First-principles data

Q: What does HISS give for near-interfacial oxygen vacancy in the Al$_{2}$O$_{3}$/GaN(0001) system (3.8 Å into the amorphous Al2O3 from interface 2, the N face, (000-1), of GaN against Al2O3, at a site bonded to 4 Al) (remark: one site in one model; the glass itself may hold the carrier; not converged with the cell's size; a lower structure may be missing; the same calculation in HSE06 missed its lab check)?
A: The +2/0 trap level above the GaN valence band edge is 3.92 eV.

Q: What does HISS give for near-interfacial oxygen vacancy in the SiO$_{2}$/GaN(1-100) system (2.2 Å into the amorphous SiO2 from interface 2, at a site bonded to 2 Si) (remark: one site in one model; a metastable level in HSE06; the same calculation in HSE06 missed its lab check)?
A: The +2/+1 trap level above the GaN valence band edge is 1.31 eV and the +1/0 trap level above the GaN valence band edge is 1.34 eV.